ordered Mg₀.₅Zn₀.₅SiP₂ (space group Pc, #7) by r2SCAN+rVV10 -> magnetic moment per atom 0.00 μB/atom